compound; case; method; remark; result
bare Cu(100); reaction Ru(EtCp)2 → Ru(EtCp)* + EtCp* (Ru(EtCp)2 = bis(ethylcyclopentadienyl)ruthenium), 1.01 nm² cell; rev-vdW-DF2//r2SCAN+rVV10; "r2SCAN+rVV10 missed its lab check on barriers; crowded by its periodic images"; activation barrier from the adsorbed state 1.91 eV
amorphous Al2O3 surface with an OH density of 7.2 nm⁻²; "reaction O-[C8H11O2Si]* + MoO2Cl2 → O-MoOCl2(O[C8H11O2Si])* at a full inhibitor layer of trimethoxy(phenyl)silane (bound by SiPh(OMe)3 + H* → SiC8H11O2* + CH4O; 1.8 per nm²), surface cell area 1.11 nm², p = 10 Pa"; transition-state theory on r2SCAN+rVV10; "not checked against measurements; a higher saddle may lie on the way; an unconfirmed saddle; one patch of a glass that a learned potential made; the slab has a lower form; with estimated vibrations"; "log₁₀ of the Arrhenius prefactor for the surface reaction starting from the adsorbed state, in s⁻¹, at 400 °C 13.2; log10 of the forward rate constant from the adsorbed state (s⁻¹) at 400 °C 10.6"
amorphous HfO2 surface with an OH density of 6.7 nm⁻²; "reaction O-H* + Hf(NMe2)4 → O-Hf(NMe2)3* + HNMe2 (Hf(NMe2)4 = tetrakis(dimethylamido)hafnium) at a full inhibitor layer of (dimethylamino)dimethyl(3,3,3-trifluoropropyl)silane (bound by SiMe2(C2H4CF3)(NMe2) + H* → SiC5H10F3* + C2H7N; 1.7 per nm²), surface cell area 1.19 nm²"; rev-vdW-DF2//r2SCAN+rVV10; "not checked against measurements; a surface atom is drawn up, over an unknown barrier; one patch of a glass that a learned potential made"; "reaction energy to the adsorbed products, relative to the separated reactants -0.48 eV; energy of the separated products relative to the separated reactants -0.28 eV"
bare TiN(100); "reaction Y(MeCp)3 → C18H20Y* + H* (by C-H scission, with the H going to the surface's N; Y(MeCp)3 = tris(methylcyclopentadienyl)yttrium), 1.16 nm² cell, gas at 10 Pa"; transition-state theory on optB88-vdW//r2SCAN+rVV10; "r2SCAN+rVV10 missed its lab check on sticking probabilities; with estimated vibrations"; log10 of the forward rate constant from the adsorbed state (s⁻¹) at 250 °C 0.9
dimerized (100) face of Si0.5Ge0.5 (2×1 reconstruction, every dimer atom singly Cl-terminated); reaction SiH3Cl → SiH3* + Cl* (opening one of the surface's Si-Ge bonds), surface cell area 1.22 nm²; rev-vdW-DF2//r2SCAN+rVV10; "r2SCAN+rVV10 missed its lab check on barriers; a lower path may exist; one random arrangement of the alloy"; "activation barrier from the adsorbed state 2.20 eV; transition-state energy referenced to the reactants at infinite separation 2.01 eV"
clean ruthenium (10-10) surface; reaction MoF6 → MoF5* + F*, surface cell area 0.92 nm², p = 10 Pa; transition-state theory on r2SCAN+rVV10; "this method missed its lab check on sticking probabilities; r2SCAN+rVV10's magnetism here may be an artefact"; "log10 of the net rate per site in s⁻¹ at 150 °C, for this reaction in the absence of competing ones 4.2; log10 of the net rate per site in s⁻¹ at 250 °C, for this reaction in the absence of competing ones 4.2; log10 of the net rate per site in s⁻¹ at 350 °C, for this reaction in the absence of competing ones 4.1; log10 of the net rate per site in s⁻¹ at 450 °C, for this reaction in the absence of competing ones 4.1"
amorphous TiO2 slab with a surface OH density of 4.1 nm⁻² after a single ligand exchange between Mo(NMe2)4 and O-H* giving O-Mo(NMe2)3* and Me2NH; reaction Mo(NMe2)3* + H2 → MoH(NMe2)2* + HNMe2, surface cell area 1.46 nm²; r2SCAN+rVV10; "not checked against measurements; its electronic state is in doubt; one patch of a glass that a learned potential made; the precursor's own reaction is doubtful"; "energy of the separated products relative to the separated reactants 1.62 eV; desorption energy of the gaseous by-product 1.71 eV"
hydroxylated wurtzite ZnO(0001), with 5.6 bridging OH per nm²; "reaction [C6H6N]* + MoO2Cl2 → Cl* + [C6H6N]MoO2Cl at a full inhibitor layer of aniline (bound by aniline + OH* → C6H6N* + H2O; 4.9 per nm²), 1.44 nm² cell"; rev-vdW-DF2//r2SCAN+rVV10; "not checked against measurements; other bonds change too; the polar slab has an unscreened field"; energy of the separated products relative to the separated reactants -0.79 eV